DFT results

Formula & Symmetry & System & Functional & Remark & CBM depth below vacuum [eV] \\
\hline
RbK2I3 & Immm, no. 71 & (100) surface plane, 10.0 Å film & DFT (LDA) & - & 2.30 \\
CuTeSeCl & P2$_{1}$/c & isolated sheet, 1 layer & r2SCAN+D4 & - & 4.26 \\
BaSiSe$_{3}$ (001) surface & C2/m & 21.3 Å film & hybrid DFT (HSE06) & - & 2.33 \\
BaYCuSe3 & P21/m & (010) surface, 4.1 Å film & hybrid DFT (HSE06) & - & 2.61 \\
ordered GaTe$_{0.375}$Se$_{0.625}$ & Cm & isolated sheet, 2 layers & r2SCAN+D3(BJ) & doubtful & 4.15 \\
Fr$_{3}$IrF$_{6}$ (110) surface & Fm$\bar{3}$m & 10.2 Å film & DFT (r2SCAN) & - & 1.61 \\
WSeTe & Pmmn & isolated sheet, 1 layer & HISS & - & 3.56 \\
InAl$_{2}$Sb$_{3}$ (100) surface & C2 & 13.3 Å film & DFT-PBEsol & - & 4.09 \\
ScInCrF6 & C2 & (100) surface, 11.6 Å film & DFT-PBEsol & - & 3.35 \\
Hf$_{4}$TiSSe$_{9}$ & - & isolated sheet & hybrid DFT (HSE06) & - & 4.97 \\
ScInN2 & Pmc21 & (010) surface, 12.2 Å film & TASK & - & 2.93 \\
VSe$_{2}$H & - & neutral vacant H site (Va$_\text{H}$) in a sheet, 48-atom cell & HISS & - & 4.64 \\